PBEsol ΔSCF on r2SCAN+rVV10 geometries run on clean Si(100)-p(2×2) with buckled dimers, C atom (in C4H10N; bonded to 3 H and C; one of 2 alike) of reacted SiH2(NEt2)2 (split into C4H12NSi (on Si) and C4H10N (on Si)), adsorption density 0.42 nm⁻² (remark: not checked against measurements; other products may be lower) finished: core-level C 1s binding-energy shift (relative to C bonded to 3 H and C in gaseous SiH2(NEt2)2) = -0.76 eV
PBEsol + Kubo-Greenwood run on amorphous PtAl2, melt-quenched, atoms at rest (remark: the same calculation in r2SCAN missed its lab check on glasses; a learned potential made the glass) finished: residual resistivity = 152 μΩ cm
r2SCAN ΔSCF on r2SCAN+rVV10 geometries run on pristine MgO (100) facet, O atom (bonded to H and C, and to Mg of the surface; donating an H bond to O) of intact adsorbed hexafluoroacetylacetone (enol), adsorption density 0.71 nm⁻² (remark: not checked against measurements; at best metastable, as a reacted form is lower; a bond of the surface opens) finished: core-level O 1s binding-energy shift (relative to O bonded to H and C in gaseous Hhfac) = -3.51 eV, initial-state part of the O 1s shift (relative to O bonded to H and C in gaseous Hhfac) = -2.59 eV, final-state (screening) part of the O 1s shift (relative to O bonded to H and C in gaseous Hhfac) = -0.92 eV
PBEsol run on WC [P-6m2], WC-type structure, under a constant hydrostatic pressure of 4 GPa, in tension along [0001], other stresses relaxed, stress and strain counted from the hydrostatic state finished: true tensile stress (at 1% tensile strain) = 9.13 GPa, true tensile stress (at 2.5% tensile strain) = 22.0 GPa, true tensile stress (at 5% tensile strain) = 41.2 GPa, true tensile stress (at 7.5% tensile strain) = 57.6 GPa, true tensile stress (at 10% tensile strain) = 71.8 GPa, true tensile stress (at 12.5% tensile strain) = 83.9 GPa
PBEsol run on α-cristobalite SiO₂(101) with a single-silanol density of 4.9 nm⁻², band of the Hf-O stretch of O bonded to Hf and In (mixed with the motion of the slab's own bonds; one mode per cell) at the reacting site after the step Hf-O-H* + InMe3 → Hf-O-InMe2* + CH4 (earlier: HfCl4 binds at O-H and loses Cl as HCl, then H2O replaces the grafted group's Cl with OH, releasing HCl (three times)), in-plane cell area of 1.6 nm² (remark: the product may have lower forms) finished: mean length of the stretching bonds = 1.961 Å
HSE06 run on C on N's site with added H near the interface of Al2O3 on GaN(0001), 1.5 Å from the Al₂O₃/Ga-face GaN(0001) interface (interface 1), on the GaN side (remark: one site in one model; its depth differs with its charge) finished: net spin moment (charge state +4) = 0.00 μB
RPBE run on Mg-doped (101̄3)[12̄10] symmetric tilt grain boundary in hcp Ru, 1.5 solutes per nm² of boundary (remark: the same calculation in r2SCAN missed its lab check) finished: segregation energy from its most stable site in bulk Ru (negative if bound) (most stable site) = -0.64 eV
HSE06 (partly with r2SCAN force constants) + T-matrix run on zinc-blende InP [F-43m], I on P's site, charge +2 (remark: not checked against measurements; the defect's scattering is probably a little low; a charged defect's resonance can depend on the cell's size) finished: lowest resonant phonon-scattering frequency (sharp or broad, from the scattering phase shifts) = 3.1 THz
DD-PBE0 on HSE06 geometries run on rutile SnO2 [P42/mnm], N on O's site next to N on O's site, charge -1, spin 1/2, about Cs symmetry, nucleus: Sn with 6 O at 2.04 to 2.07 Å, 4.7 Å from the atom with the most spin (remark: the isotropic part lacks core polarization) finished: isotropic ¹¹⁹Sn hyperfine coupling a = 22.2 MHz, axial ¹¹⁹Sn hyperfine coupling b (A∥ = a + 2b) = 0.60 MHz
transition-state theory on HSE06-D3(BJ)//r2SCAN+rVV10 run on dimerized Ge(100)-(2×1) with one terminal Ge-H bond per dimer atom, etch step (*Ge)2GeCl2 → the surface without it + GeCl2(g) (GeCl2 leaving; once the site has reacted with 1 HCl), simulation cell of 1.28 nm² (remark: r2SCAN+rVV10 missed its lab check on barriers; the products lie above the transition state; the saddle may be that of another motion) finished: log10 of the rate constant of crossing the barrier in s⁻¹ (25 °C) = -21.4, log10 of the rate constant of crossing the barrier in s⁻¹ (250 °C) = -5.9, log10 of the rate constant of crossing the barrier in s⁻¹ (600 °C) = 2.4
ωB97X-D3(BJ) run on gas-phase oxidative addition Ru(CH3)Cp(CO) + CH4 → RuH(CH3)2Cp(CO) (remark: a species has a lower, rearranged form; the path may end in a higher isomer of the product) finished: Hirshfeld charge on the Ru in the product = 0.37 e
r2SCAN+rVV10 run on O at the coincidence interface of Mo(110) with two sheets of graphene, one solute atom per 1.12 nm², matched at 16:22 surface cells, rotated by 6.2°, graphene strained by -0.1% and -2.6% (remark: not checked against measurements; an idealized interface, with no sites tried inside the graphene) finished: free-surface segregation energy from an interstitial site in bulk Mo (negative if bound) (solute on the Mo fracture surface) = -4.16 eV
DD-RSH-CAM run on MgZn7Se8 [F-43m], Ir on Mg's site, an ordered alloy finished: highest stable charge = 2 e, lowest stable charge = -1 e
ωB97X-D3(BJ) run on transition state of the gas-phase oxidative addition MoCp2 + GeH4 → MoH(GeH3)Cp2, singlet reaction channel (remark: spin-contaminated) finished: Ge-H distance (breaking bond) = 1.55 Å, Ge-H Mayer bond order (breaking bond) = 0.85, Mo-Ge distance (forming bond) = 3.58 Å, Mo-Ge Mayer bond order (forming bond) = 0.12, Mo-H distance (forming bond) = 2.40 Å, Mo-H Mayer bond order (forming bond) = 0.10
ωB97M-V/SMD//B3LYP-D4 with no outer waters run on aqueous [MnBr(H2O)5]⁺, octahedral, sextet finished: HOMO energy = -9.035 eV, LUMO energy (may be a diffuse state) = 0.351 eV, continuum solvation energy = -388.2 kJ/mol, dipole moment (about the center of mass) = 18.00 D
HSE06 on r2SCAN geometries run on F-43m BAs with [Si_B] = 2.3×10²¹ cm⁻³ (6.25% of B sites), periodically doped with neutral impurities, r2SCAN cell parameters from before doping, excluding SOC (remark: not checked against measurements) finished: Fermi level above the conduction band edge (undoped host with as many electrons in rigid bands) = 0.450 eV, density of states at the Fermi level (undoped host with as many electrons in rigid bands) = 9.2e+21 per eV per cm³
HSE06 run on an O vacancy with added S near the interface of amorphous HfO2 on amorphous In2O3, 6.5 Å into the amorphous In2O3 from interface 1 (remark: one site in one model) finished: net spin moment (charge state +3) = 1 μB, length of the S atom's shortest bond, to O (charge state +3) = 1.595 Å, intrinsic atomic orbital (IAO) charge of the S atom (charge state +3) = 0.52 e, largest Hirshfeld spin of one atom, on S (charge state +3) = 0.54 μB
DD-PBE0 on HSE06 geometries run on hexagonal La₂O₃, Zr replacing La, charge 0, spin 1/2, about Cs symmetry, nucleus: O with 1 Zr at 2.15 Å and 3 La at 2.32 to 2.37 Å, 2.15 Å from the atom with the most spin (remark: this charge is never the stable one) finished: isotropic ¹⁷O hyperfine coupling a = -6.22 MHz, axial ¹⁷O hyperfine coupling b (A∥ = a + 2b) = -6.05 MHz, net spin on the atom (in its Voronoi cell) = 0.072 electrons
r2SCAN with a full core hole run on indium zinc oxide (amorphous, 1 In per 3 Zn), O atom (neighbours Zn at 1.97 Å (which has 5 O), Zn at 2.01 Å (4 O), Zn at 2.07 Å (4 O), In at 2.17 Å (6 O)), defect-free, melt-quenched sample 7, broadened by 1 eV, energy scale aligned to the experimental peak of ZnO (remark: not checked against measurements; a learned potential made the glass) finished: peak cross-section of the O K-edge absorption (1st of 3 peaks) = 0.81 Mb, peak cross-section of the O K-edge absorption (2nd of 3 peaks) = 0.94 Mb, peak cross-section of the O K-edge absorption (3rd of 3 peaks) = 0.67 Mb
PBEsol run on In-doped wurtzite GaN with In on 8.33% of cation sites, (0001) film, equibiaxial strain -2%, one SQS realization (Ga₄₄In₄N₄₈), lowest unconstrained path found for polarization switching in 48 f.u. (remark: not checked against measurements) finished: switching barrier = 121.6 meV per formula unit
PBEsol ΔSCF on r2SCAN+rVV10 geometries run on bare α-Al2O3(0001), surface Al atom (bonded to 3 O, and to F of the adsorbate; 0.3 Å above the adsorbate-free surface's top heavy atom; one of 3 alike) beside intact adsorbed TaF5, coverage 0.73 per nm² (remark: its lab check passed, but had no case like this) finished: core-level Al 2p3/2 binding-energy shift (relative to the substrate's own line) = 0.66 eV
r2SCAN run on extra iridium atom in amorphous SiO₂ with an OH content of one group per six Si atoms, for q = -1, averaged over cells with only the lowest-energy site of each counted (remark: the glass is a bond-switching model) finished: Bader charge of Ir = -0.06 e, net spin moment = 0.0 μB
HSE06 run on Al vacancy near the interface of SiO₂ deposited on the polar faces of Al₀.₂₅Ga₀.₇₅N, d = 3.9 Å from interface 2 into Al₀.₂₅Ga₀.₇₅N, (0001̄) N-face of Al₀.₂₅Ga₀.₇₅N abutting SiO₂, NN: 4 N (remark: one site in one model; a metastable level; the defect moves or rebonds away from this site; not converged with the cell's size; this method missed its lab check; includes rebonding) finished: vertical level above valence band of Al0.25Ga0.75N (charge +3 to +2) = 2.28 eV, relaxation energy after the vertical transition (charge +3 to +2) = 1.06 eV, vertical level above valence band of Al0.25Ga0.75N (charge +2 to +3) = 0.03 eV, relaxation energy after the vertical transition (charge +2 to +3) = 1.19 eV, mass-weighted displacement ΔQ between the charge states (+3/+2) = 4.4 amu^½ Å
PBEsol on HSE06 geometries run on bixbyite In2O3 [Ia-3], Tc on In's site, charge +2, spin 1, on the In site with 6 O at a mean 2.19 Å, about C2 symmetry, nucleus: O with 1 Tc at 1.92 Å and 3 In at 2.31 to 2.36 Å, 1.92 Å from the atom with the most spin, mean of 2 alike finished: isotropic ¹⁷O hyperfine coupling a = -3.46 MHz, axial ¹⁷O hyperfine coupling b (A∥ = a + 2b) = 3.77 MHz, quadrupole coupling eQVzz/h of ¹⁷O = 2.88 MHz, net spin on the atom (in its Voronoi cell) = 0.099 electrons
DD-PBE0 on HSE06 geometries run on wurtzite GaN, vacancy–S complex (Va_Ga–S_N), charge -1, spin 1/2, about C1 symmetry, nucleus: N with 4 Ga at 1.95 to 1.96 Å, 2.97 Å from the atom with the most spin finished: isotropic ¹⁴N hyperfine coupling a = 5.20 MHz, axial ¹⁴N hyperfine coupling b (A∥ = a + 2b) = 2.19 MHz, quadrupole coupling eQVzz/h of ¹⁴N = -0.08 MHz, net spin on the atom (in its Voronoi cell) = 0.039 electrons
r2SCAN ΔSCF on r2SCAN+rVV10 geometries run on hydroxylated monoclinic HfO₂ (1̄11) facet with 2.3 terminal OH and 2.3 μ-OH groups per nm², N atom (bonded to 2 C and Al, and to Hf of the surface; one of 2 alike) of intact adsorbed Al(NMe2)3, adsorption density 0.76 nm⁻² (remark: not checked against measurements) finished: core-level N 1s binding-energy shift (relative to N bonded to 2 C and Al in gaseous Al(NMe2)3) = -0.49 eV, initial-state part of the N 1s shift (relative to N bonded to 2 C and Al in gaseous Al(NMe2)3) = 0.78 eV, final-state (screening) part of the N 1s shift (relative to N bonded to 2 C and Al in gaseous Al(NMe2)3) = -1.27 eV
DD-PBE0 on HSE06 geometries run on w-AlN, Sc–Ca complex (Sc_Al–Ca_Al), charge 0, spin 1/2, about C1 symmetry, nucleus: N with 4 Al at 1.85 to 1.90 Å, 2.78 Å from the atom with the most spin finished: isotropic ¹⁴N hyperfine coupling a = 4.10 MHz, axial ¹⁴N hyperfine coupling b (A∥ = a + 2b) = 3.74 MHz, quadrupole coupling eQVzz/h of ¹⁴N = -0.12 MHz, net spin on the atom (in its Voronoi cell) = 0.065 electrons
HSE06 run on BN [F4̄3m], antisite B on the N sublattice, charge 0, spin 1, about Cs symmetry, nucleus: B with 3 N at 1.53 to 1.57 Å and 1 B at 1.66 Å, 1.66 Å from the atom with the most spin (remark: the ground state is unsure; in a test radical the isotropic part was over 25% off the all-electron value) finished: isotropic ¹¹B hyperfine coupling a = 29.0 MHz, axial ¹¹B hyperfine coupling b (A∥ = a + 2b) = 8.54 MHz
r2SCAN+rVV10 run on single-layer WSe₂ sheet, etch step O3(g) → O (on 1 Se) + O2 (near the surface, with no covalent bond to it) (O3 breaking its O-O bond), surface area of 1.51 nm² per cell finished: O-O distance at the transition state (a bond that the reaction breaks) = 1.66 Å, lower bound on the transition state's imaginary frequency = 535 cm-1
r2SCAN+rVV10 run on polar orthorhombic (Pca21) Hf0.5Zr0.5O2 with La on 12.5% of the cation sites and Mo on 6.25% of the cation sites, stress-free, one quasi-random Hf13Zr13La4Mo2O64 cell, lowest unconstrained path found for polarization reversal in 32 formula units (remark: not checked against measurements; the path passes a structure below both polar states; its saddle is one of uniform reversal) finished: switching barrier = 5.1 meV per formula unit
B3LYP-D4/C-PCM run on the aqueous cleavage of the Si-Si bond of SiH(OSiH3)(SiH3)-SiH3 (a cluster model of silicon's native oxide) by HF2⁻ with NH4⁺, 3 further explicit waters, etchant at 1 mol/L, its parts already together, associative path (remark: this method missed its lab check; B3LYP-D4 and ωB97M-V disagree, so the saddle may be misplaced) finished: Gibbs energy rise at 25 °C (between the two points that set ωB97M-V's barrier) = 110.0 kJ/mol
HSE06 ΔSCF on r2SCAN+rVV10 geometries run on hydroxylated (1̄11) face of monoclinic-phase ZrO₂ bearing 4.5 bridging OH groups per square nanometer, surface Zr atom (bonded to 8 O; 1.9 Å below the adsorbate-free surface's top heavy atom) beside intact adsorbed Si(nPr)(OMe)3, adsorption density 0.75 nm⁻² (remark: its lab check passed, but had no case like this; a bond of the surface opens; less sure for a transition metal in a compound) finished: core-level Zr 3d5/2 binding-energy shift (relative to the substrate's own line) = 0.20 eV